According to r2SCAN+rVV10, RuNF$_{2}$ (space group P2/m) has a volume per atom of 12.0 Å³/atom.
At the DFT-HSE06 level, Mn2F3 (space group F-43m) shows a calculated E$_{g}$ (direct) of 3.59 eV, a density of 2.70 g/cc and a decomposition energy (negative if stable) of 265 meV per atom.
At the r2SCAN+rVV10 level, CrMo$_{5}$Te$_{8}$ (space group P1) shows a net magnetic moment μ of 0.14 μB per atom.
According to DFT-r2SCAN, ZnIn2S4 (space group I-4) has a shear modulus of 21 GPa and a modulus of elasticity of 53 GPa.
According to r2SCAN+rVV10, Ag$_{5}$BiSeS$_{3}$ (space group P2$_{1}$) has a density of 7.51 g/cc.
According to DFT-r2SCAN, BaTa3Zn5 (space group I4/mmm) has a ΔH$_{f}$ of -0.08 eV/atom.
At the r2SCAN+rVV10 level, SiB$_{2}$O$_{5}$ (space group C222$_{1}$) shows a net magnetic moment μ of 0.00 μB per atom.
According to DFT-r2SCAN, Fe$_{5}$SiB$_{2}$ (105) (space group I4/mcm) has a surface energy γ of 2.51 J/m².
According to r2SCAN+D4, Ge$_{2}$Sb$_{4}$Te$_{3}$ (space group P$\bar{3}$m1) has a net magnetic moment μ of 0.00 μB per atom.
At the PBEsol+DMFT at 600 K with a fixed double counting, paramagnetic level, Nb$_{2}$VSe$_{8}$S (space group P2$_{1}$/m) (double counting: fixed, bands: pbesol, kelvin: 600) shows an energy gap from paramagnetic DMFT of 0.0 eV, a m*/m$_{DFT}$ from DMFT of 1.80, a Sommerfeld parameter γ per f.u. in dynamical mean-field theory (DMFT) of 17.1 mJ/(mol K²), a largest long-lived local moment along one axis in paramagnetic DMFT of 0.94 μ_B and a largest DMFT instantaneous on-site magnetic moment (z component) of 1.94 μ_B.
At the r2SCAN+rVV10 level, TiP$_{3}$N$_{6}$ (space group C2/c) (remark: the magnetic order is undecided) shows a maximum atomic magnetic moment μ$_{max}$ of 0.80 μ_B, a magnetization of 0.11 T, a Fermi-level spin polarization magnitude of 100 % and an energy advantage of parallel spin alignment over the best alternative arrangement of 3 meV per magnetic atom.
According to DFT-r2SCAN, L21 Cu$_{2}$HfAl has a density of 9.45 g/cc, a decomposition energy (negative if stable) of 14 meV per atom, a cohesive energy E$_{c}$ of 4.79 eV/atom and a DOS(E$_{F}$) of 0.28 per eV per atom.